At the r²SCAN level, interstitial O in amorphous In-Ga-Zn oxide (In:Ga:Zn = 10:1:1) (at a site where it rests at charge 0 as a peroxide ion, with O bonded to In at 2.09 Å, In at 2.24 Å, and O bonded to Zn at 2.06 Å, In at 2.14 Å, Fermi level at the conduction band minimum, against ½O2) (remark: a learned potential made the glass; not checked against measurements, and a related check on crystals missed; a single hole may be bound too weakly; one site in one model; a lower form of another sort isn't counted) shows a formation energy at charge -1 of 0.29 eV. At the optB88-vdW//rev-vdW-DF2 level, the AlO/Mo(110) adsorption system (remark: the same calculation in rev-vdW-DF2 missed its lab check) shows a formation energy with Al(s), H₂O(g) and H₂(g) as reference states of -2.25 eV. According to HISS, F on O's site in amorphous In-Zn oxide (In:Zn = 1:2) (at an O site originally bonded to Zn at 1.88 Å, In at 2.03 Å, In at 2.05 Å, Fermi level at the conduction band minimum, against ½F2 and ½O2) (remark: a learned potential made the glass; not checked against measurements; one site in one model) has a formation energy at charge +1 of -0.52 eV and a formation energy at charge -1 of -0.17 eV. According to optB88-vdW//rev-vdW-DF2, Ni(CH3CH(CH3)NC(CH3)NC(CH3)CH3)(iPr-amd) adsorbed on Al/Ni-terminated NiAl(110) (iPr-amd: N,N'-diisopropylacetamidinate) (remark: the same calculation in rev-vdW-DF2 missed its lab check; some starts fell apart, so it may be short-lived) has a formation energy referenced to solid Ni and gas-phase CH₄, NH₃ and H₂ of 12.09 eV.